{"formula": "Cu8Sn", "sg": "I4/mmm", "xc": "DFT-HSE06", "calculated energy gap [eV]": 0.00}
{"formula": "Ca4SO3Cl4", "sg": "C2", "xc": "HSE06+D3", "calculated energy gap [eV]": 3.83}
{"formula": "Cd3Al2GaAs3Se3", "sg": "Cm", "xc": "DFT-r2SCAN", "ΔHf [eV atom⁻¹]": -0.64}
{"formula": "Ag2CrO2", "sg": "P-3m1", "case": "(10-10) facet, film thickness 7.6 Å", "xc": "DFT-r2SCAN", "⟨dNN⟩ [Å]": 2.042, "film thickness (nucleus to nucleus) [Å]": 6.760, "closest atom–atom distance [Å]": 1.882}
{"formula": "CsHSe", "sg": "P21/m", "case": "(100) facet, film thickness 9.5 Å", "xc": "DFT-r2SCAN", "CBM depth below vacuum [eV]": 1.13}
{"formula": "Nb2Co2In", "sg": "P4/mbm", "case": "(101) facet, film thickness 8.4 Å", "xc": "HISS", "remark": "doubtful: it includes the strain energy of another functional's geometry", "E_surf [J/m^2]": 2.20}
{"formula": "Sc2Mo2C3", "sg": "C2/m", "case": "(001) facet, film thickness 10.3 Å", "xc": "TASK", "mean density of states in a window of roughly ±0.2 eV centred on EF [states/eV per atom]": 0.503}
{"formula": "Y8P3S4", "sg": "C2/m", "case": "neutral Y vacancy (next to 2 P and 3 S), 30 atoms/cell", "xc": "vdW-DF3-opt1", "mean density of states in a window of roughly ±0.4 eV centred on EF [states/eV per atom]": 0.372}
{"formula": "CdInAsS", "sg": "R3m", "case": "Zn substituting for Cd, 1 in 7", "xc": "DFT-r2SCAN", "calculated largest gap near EF [eV]": 0.542, "calculated energy of the lowest unoccupied state relative to the highest occupied state [eV]": 0.542}
{"formula": "Sr6NiPt", "sg": "P312", "xc": "DFT-HSE06", "VRH shear modulus G [GPa]": 11.65, "Hill Young's modulus EH [GPa]": 29.02, "highest phonon frequency at q = 0 for the cell used in the calculation [cm-1]": 132.1, "ΔE_mix vs. P6322 Sr3Pt and P6322 Sr3Ni [meV per atom]": 0.343, "ν_VRH": 0.245, "speed of sound (longitudinal, polycrystalline) [km s⁻¹]": 3.000}
{"formula": "SrCa8Mg4", "sg": "I4/mmm", "xc": "optB88-vdW", "mean density of states in a window of roughly ±0.4 eV centred on EF [states/eV per atom]": 1.050}
{"formula": "Sr2MoAlO6", "sg": "Fm-3m", "case": "neutral Al-on-Mo antisite defect, pure-element reservoirs, 40-atom supercell", "xc": "DFT-PBEsol", "defect formation enthalpy ΔHf [eV]": -3.01}
{"formula": "NaPSe3", "sg": "C2/m", "case": "(010) facet, film thickness 11.5 Å", "xc": "DFT-r2SCAN", "CBM depth below vacuum [eV]": 3.26}
{"formula": "Nb4RhPt3", "sg": "P4/mmm", "case": "(110) facet, film thickness 3.9 Å", "xc": "DFT-r2SCAN", "vacuum work function [eV]": 4.25}
{"formula": "kieserite-type H2NiSeO5", "case": "neutral O vacancy (next to 2 H), 36 atoms/cell", "xc": "DFT-HSE06", "calculated largest gap near EF [eV]": 4.650, "calculated energy of the lowest unoccupied state relative to the highest occupied state [eV]": 4.650, "total spin magnetic moment of the cell [μB]": 8, "largest single-site spin moment (m_max) [μB]": 1.750}
{"formula": "Zr6Ga2Al", "sg": "P-62m", "case": "(10-10) facet, film thickness 13.0 Å", "xc": "HSEsol", "vacuum work function [eV]": 3.67}
{"formula": "SrMgAgAl2", "sg": "Imm2", "xc": "DFT-PBEsol", "mean density of states in a window of roughly ±0.4 eV centred on EF [states/eV per atom]": 0.498}
{"formula": "Co2Ni2InSb", "sg": "P-6m2", "xc": "DFT-r2SCAN", "remark": "not the ground state; doubtful", "C44 [GPa]": 31.05, "ν_VRH": 0.350, "speed of sound (longitudinal, polycrystalline) [km s⁻¹]": 4.700, "transverse sound velocity vt of the polycrystalline aggregate [km s⁻¹]": 2.256, "θD^el [K]": 314.4}
{"formula": "BaYSb", "sg": "I4/mmm", "xc": "vdW-DF-C09", "mean density of states in a window of roughly ±0.4 eV centred on EF [states/eV per atom]": 1.155}
{"formula": "Ir4CuAl5", "sg": "P4/mmm", "case": "(110) facet, film thickness 8.4 Å", "xc": "r2SCAN+SOC", "mean density of states in a window of roughly ±0.2 eV centred on EF [states/eV per atom]": 0.385}
{"formula": "ZrCoC", "sg": "P-62m", "case": "neutral C vacancy (9-fold site), 27-atom cell, from the pure elements", "xc": "DFT-HSE06", "remark": "doubtful: it includes the strain energy of another functional's geometry", "defect formation enthalpy ΔHf [eV]": 3.22}
{"formula": "CsCl-type PdCu", "case": "Zr at the Cu position, 1 of 16 replaced", "xc": "PET-OMat-S (machine-learned potential)", "substitutional energy [eV]": -2.59}
{"formula": "ScPbIO6", "sg": "P312", "case": "neutral I self-interstitial, 27 atoms/cell", "xc": "SOGGA", "total spin magnetic moment of the cell [μB]": 1, "largest single-site spin moment (m_max) [μB]": 0.209}
{"formula": "Zr4IrGa", "sg": "I422", "case": "neutral Zr-on-Ir antisite defect, pure-element reservoirs, 24-atom supercell", "xc": "MS-PBEl", "remark": "doubtful: it includes the strain energy of another functional's geometry", "defect formation enthalpy ΔHf [eV]": 2.62}